First-principles data

| formula | symmetry | case | method | remark | result |
|---|---|---|---|---|---|
| tetragonal ZrS (zirconium sulfide) | P4/nmm | - | DFT-r2SCAN | - | E_form -1.66 eV atom⁻¹ |
| triclinic VSc4Zn3Ag8F28 | P-1 | (010) surface | DFT-r2SCAN | perhaps lowered by a distortion | surface energy σ 0.47 J/m² |
| monoclinic Zr2CuSi2 (zirconium copper silicide) | C2/m | (101) surface | r2SCAN+rVV10 | - | surface energy σ 2.27 J/m² |
| L21 GaTaNi2 | - | (110) surface | RPBE | on (110), N next to Ta, H to Ni and Ta | RPBE activation energy for NH3* dissociation 0.84 eV; E_TS for NH3 dissociation in RPBE -0.261 eV; DFT-RPBE energy of side-by-side NH3 dissociation products -1.68 eV |